LDA gives a 2D sheet of In2SeS (P3m1, no. 156) (1 ML) (remark: doubtful) an electron affinity of 5.09 eV.
PBEsol gives the (110) facet of zinc-blende AlAs (F-43m, no. 216) (8.1 Å thick film) an electron affinity of 4.35 eV. When AlAs (F-43m) is measured, the electron affinity is 3.5 eV (300 K).
LDA predicts that the (010) facet of beta-NaFeO2-type MgSiN2 (9.7 Å thick film) has an electron affinity of 2.67 eV.
HSE06@PBE predicts that the (001) surface of AgAsO2 (C2) (6.3 Å film) has an electron affinity of 2.53 eV.